DFT results

When trigonal Pt₃Pd₂Cu intermetallic (P-3m1) is calculated with revTPSS, the density of states within about 0.2 eV of the Fermi energy is 1.479 states/eV per atom.
We ran r²SCAN on Fe2AlSi (P4/mmm) and found that its density of states within about 0.2 eV of the Fermi energy is 0.838 states/eV per atom, its average Fermi velocity is 2.832 10⁵ m/s, its Hill shear modulus is 148.0 GPa, its VRH-averaged elastic modulus E is 366.5 GPa, its C11 is 405.4 GPa and its C12 is 154.6 GPa.
When cubic barium iron lead oxide (Ba₂FePbO₆) (Fm-3m) (at 3 GPa) is calculated with TM (remark: not the ground state), the density of states within about 0.2 eV of the Fermi energy is 0.109 states/eV per atom, the near-EF spin polarization is -17.91 % and the max. atomic spin moment ms is 2.784 μ_B.
When tetragonal Zr₈W intermetallic (I4/mmm) is calculated with PBEsol, the density of states within about 0.2 eV of the Fermi energy is 1.507 states/eV per atom.
When orthorhombic PdO₂F (C222₁) (-1.5% biaxial strain in the (010) plane) is calculated with PBEsol, the density of states within about 0.2 eV of the Fermi energy is 0.476 states/eV per atom, the elastic strain energy is 2.405 meV/atom and the average in-plane normal stress (+ tensile, − compressive) is -2.354 GPa.
When tetragonal Bi₂Al₄SeS (I-4m2) is calculated with OFR2, the density of states within about 0.2 eV of the Fermi energy is 0.282 states/eV per atom.
When tetragonal LaZn₃Al intermetallic (I4mm) (+0.8% uniaxial strain along [110]) is calculated with WC, the density of states within about 0.2 eV of the Fermi energy is 0.442 states/eV per atom, the elastic strain energy is 0.455 meV/atom and the uniaxial stress (+ tensile, − compressive) is 0.927 GPa.
When monoclinic In₃GaN₂Sb₂ (Pm) is calculated with r2SCAN+rVV10, the density of states within about 0.2 eV of the Fermi energy is 0.256 states/eV per atom.
We ran PBEsol on cubic rubidium lithium cadmium fluoride (Rb₂LiCdF₆) (Fm-3m) (-0.5% biaxial strain in the (001) plane) and found that its density of states within about 0.2 eV of the Fermi energy is 0.738 states/eV per atom, its elastic strain energy is 0.290 meV/atom and its average in-plane normal stress (+ tensile, − compressive) is -0.343 GPa.
When CuSnO3 (R-3) is calculated with r²SCAN, the density of states within about 0.2 eV of the Fermi energy is 0.604 states/eV per atom, the near-EF spin polarization is -100 % and the max. atomic spin moment ms is 0.659 μ_B.
When rhombohedral iron silicide (Fe₆Si) (R-3m) (at 2.5 GPa) is calculated with PBEsol, the density of states within about 0.2 eV of the Fermi energy is 0.877 states/eV per atom, the near-EF spin polarization is 41.48 %, the max. atomic spin moment ms is 2.245 μ_B, the spin-orbit-induced magnetic anisotropy energy (positive for an easy axis) is 0.036 meV/atom, the magnetocrystalline anisotropy energy density (positive for an easy axis) is 0.548 MJ/m³ and the orbital moment of the most magnetic element is 0.037 μ_B.
When ScFeC2 (Amm2) (-0.8% biaxial strain in the (001) plane) is calculated with PBEsol, the density of states within about 0.2 eV of the Fermi energy is 0.551 states/eV per atom, the average Fermi velocity is 2.296 10⁵ m/s, the near-EF spin polarization is -26.17 %, the max. atomic spin moment ms is 0.788 μ_B, the spin-orbit-induced magnetic anisotropy energy (positive for an easy axis) is 0.002 meV/atom and the magnetocrystalline anisotropy energy density (positive for an easy axis) is 0.030 MJ/m³.
We ran r²SCAN on tetragonal AlIrLi₂ intermetallic (I4/mmm) (on the lattice of MgIrLi2) (remark: doubtful) and found that its density of states within about 0.2 eV of the Fermi energy is 0.376 states/eV per atom and its average Fermi velocity is 6.912 10⁵ m/s.
We ran r2SCAN+rVV10 on monoclinic PtTaS₂Se₂ (P2/m) (at 8 GPa) and found that its density of states within about 0.2 eV of the Fermi energy is 0.550 states/eV per atom.
When monoclinic Cu₂InGa₄ intermetallic (C2/m) (+3% biaxial strain in the (100) plane, other dimensions held) is calculated with PBEsol, the density of states within about 0.2 eV of the Fermi energy is 0.368 states/eV per atom and the average in-plane normal stress (+ tensile, − compressive) is 3.932 GPa.
We ran MS-B86bl on tetragonal Ge₃C₂ (I-4m2) (at 6 GPa) and found that its density of states within about 0.2 eV of the Fermi energy is 0.310 states/eV per atom.